Simulation summary

the gas-phase reaction BiH2(OSiMe3) → BiH2 + OSiMe3 / a collision-limit estimate on CCSD(T)//PBE0-D3(BJ) (remark: not checked against measurements) / upper bound on log10(k∞/s⁻¹) at 200 °C -15.0 / upper bound on log10(k∞/s⁻¹) at 300 °C -9.2 / upper bound on log10(k∞/s⁻¹) at 400 °C -5.1
the gas-phase reaction TiCl(OiPr)3 → TiCl(OiPr)2 + OiPr / a collision-limit estimate on ωB97M(2)//PBE0-D3(BJ) (remark: not checked against measurements) / upper bound on log10(k∞/s⁻¹) at 200 °C -25.2 / upper bound on log10(k∞/s⁻¹) at 300 °C -17.3 / upper bound on log10(k∞/s⁻¹) at 400 °C -11.7
the gas-phase reaction Sn(OH)2 → Sn(OH) + OH / a collision-limit estimate on ωB97M(2)//PBE0-D3(BJ) (remark: not checked against measurements) / upper bound on log10(k∞/s⁻¹) at 200 °C -27.3 / upper bound on log10(k∞/s⁻¹) at 300 °C -19.5 / upper bound on log10(k∞/s⁻¹) at 400 °C -14.0
gas-phase reaction Sc(OSiMe3)3 → Sc(OSiMe3)2 + OSiMe3 / a collision-limit estimate on ωB97M-V//PBE0-D3(BJ) (remark: not checked against measurements) / upper bound on log10(k∞/s⁻¹) at 200 °C -42.6 / upper bound on log10(k∞/s⁻¹) at 300 °C -32.0 / upper bound on log10(k∞/s⁻¹) at 400 °C -24.5
the gas-phase reaction CdMe2 → CdMe + Me / a collision-limit estimate on CCSD(T)//PBE0-D3(BJ) (remark: not checked against measurements) / upper bound on log10(k∞/s⁻¹) at 200 °C -11.0 / upper bound on log10(k∞/s⁻¹) at 300 °C -5.9 / upper bound on log10(k∞/s⁻¹) at 400 °C -2.3
gas-phase reaction [InH2(NMe2)]2 → 2 InH2(NMe2) / a collision-limit estimate on ωB97M(2)//PBE0-D3(BJ) (remark: not checked against measurements) / upper bound on log10(k∞/s⁻¹) at 200 °C -3.0 / upper bound on log10(k∞/s⁻¹) at 300 °C 0.9 / upper bound on log10(k∞/s⁻¹) at 400 °C 3.6
gas-phase reaction PbI2 → PbI + I / a collision-limit estimate on ωB97M-V//PBE0-D3(BJ) (remark: not checked against measurements; spin-orbit coupling is treated only roughly) / upper bound on log10(k∞/s⁻¹) at 200 °C -6.6 / upper bound on log10(k∞/s⁻¹) at 300 °C -2.7 / upper bound on log10(k∞/s⁻¹) at 400 °C 0.0
the gas-phase reaction MoOCl4 → MoCl4 + O / a collision-limit estimate on ωB97M(2)//PBE0-D3(BJ) (remark: not checked against measurements) / upper bound on log10(k∞/s⁻¹) at 200 °C -35.4 / upper bound on log10(k∞/s⁻¹) at 300 °C -26.2 / upper bound on log10(k∞/s⁻¹) at 400 °C -19.7
gas-phase reaction WF6(NHMe2) → WF6 + HNMe2 / a collision-limit estimate on ωB97M(2)//PBE0-D3(BJ) (remark: not checked against measurements) / upper bound on log10(k∞/s⁻¹) at 200 °C 11.5 / upper bound on log10(k∞/s⁻¹) at 300 °C 12.8
the gas-phase reaction Mg(EtCp)2 → Mg(EtCp) + EtCp / a collision-limit estimate on ωB97M(2)//PBE0-D3(BJ) (remark: not checked against measurements) / upper bound on log10(k∞/s⁻¹) at 200 °C -15.4 / upper bound on log10(k∞/s⁻¹) at 300 °C -9.1 / upper bound on log10(k∞/s⁻¹) at 400 °C -4.7
gas-phase reaction Rh(MeCp)(CO)2 → Rh(MeCp)(CO) + CO / a collision-limit estimate on r2SCAN-D4//PBE0-D3(BJ) (remark: not checked against measurements; the program warned about an electronic state; a ground state's spin is unsure) / upper bound on log10(k∞/s⁻¹) at 200 °C -9.4 / upper bound on log10(k∞/s⁻¹) at 300 °C -4.7 / upper bound on log10(k∞/s⁻¹) at 400 °C -1.3
the gas-phase reaction TaF(OH)4 → TaF(OH)3 + OH / a collision-limit estimate on PBE0-D3(BJ) (remark: not checked against measurements) / upper bound on log10(k∞/s⁻¹) at 200 °C -32.0 / upper bound on log10(k∞/s⁻¹) at 300 °C -23.0 / upper bound on log10(k∞/s⁻¹) at 400 °C -16.6
the gas-phase reaction TaO(OMe)3 → TaO(OMe)2 + OMe / a collision-limit estimate on r2SCAN-D4//PBE0-D3(BJ) (remark: not checked against measurements) / upper bound on log10(k∞/s⁻¹) at 200 °C -31.0 / upper bound on log10(k∞/s⁻¹) at 300 °C -22.2 / upper bound on log10(k∞/s⁻¹) at 400 °C -16.0
gas-phase reaction HfCl3(OMe) → HfCl2(OMe) + Cl / a collision-limit estimate on r2SCAN-D4//PBE0-D3(BJ) (remark: not checked against measurements) / upper bound on log10(k∞/s⁻¹) at 200 °C -38.3 / upper bound on log10(k∞/s⁻¹) at 300 °C -28.5 / upper bound on log10(k∞/s⁻¹) at 400 °C -21.6
gas-phase reaction Sn(NH2)3(NMe2) → Sn(NH2)2(NMe2) + NH2 / a collision-limit estimate on ωB97M-V//PBE0-D3(BJ) (remark: not checked against measurements) / upper bound on log10(k∞/s⁻¹) at 200 °C -14.6 / upper bound on log10(k∞/s⁻¹) at 300 °C -8.8 / upper bound on log10(k∞/s⁻¹) at 400 °C -4.7
the gas-phase reaction Mg(tBu)2 → Mg(tBu) + tBu / a collision-limit estimate on r2SCAN-D4//PBE0-D3(BJ) (remark: not checked against measurements) / upper bound on log10(k∞/s⁻¹) at 200 °C 2.7 / upper bound on log10(k∞/s⁻¹) at 300 °C 5.7 / upper bound on log10(k∞/s⁻¹) at 400 °C 7.8